DFT results

monoclinic (P21/c) Hf0.5Zr0.5O2 with Nb on 6.25% of the cation sites and N on 3.12% of the anion sites, stress-free, one quasi-random Hf15Zr15Nb2O62N2 cell
functional: HSE06 on r²SCAN+rVV10 geometries
remark: not checked against measurements
energy relative to the polar Pca21 phase: -73.3 meV per formula unit

antipolar Pbca-ZrO2 with 18.8% of the host cations replaced by aluminum and 4.69% of the oxygen sites left vacant to compensate, σ = 0, single SQS configuration, Zr26Al6O61
functional: HSE06 on r²SCAN+rVV10 geometries
remark: not checked against measurements; the polar phase is strongly distorted
energy relative to the polar Pca21 phase: -2.5 meV per formula unit

antipolar orthorhombic (Pbca) Hf0.5Zr0.5O2 with Gd on 6.25% of the cation sites and Ta on 6.25% of the cation sites, stress-free, one quasi-random Hf14Zr14Gd2Ta2O64 cell
functional: DFT-LDA
remark: not checked against measurements
energy relative to the polar Pca21 phase: -16.2 meV per formula unit

monoclinic (P21/c) HfO2 with La on 12.5% of the cation sites and W on 6.25% of the cation sites, stress-free, one quasi-random Hf26La4W2O64 cell
functional: HSE06 on r²SCAN+rVV10 geometries
remark: not checked against measurements; the monoclinic phase is strongly distorted
energy relative to the polar Pca21 phase: -61.8 meV per formula unit